Crystal; Symmetry; Functional; Unsigned quadrupole coupling constant (QCC) of In [MHz]; Highest In NQR frequency [MHz]; EFG tensor eigenvalue Vzz for Ge [×10²¹ V/m²]; Electric field gradient asymmetry η at the germanium nucleus; Unsigned quadrupole coupling constant (QCC) of Ge [MHz]; Highest Ge NQR frequency [MHz]
BaIn4Ge2; P42/mnm; r2SCAN; 78.1; 13.0; -8.60; 0.02; 40.7; 6.79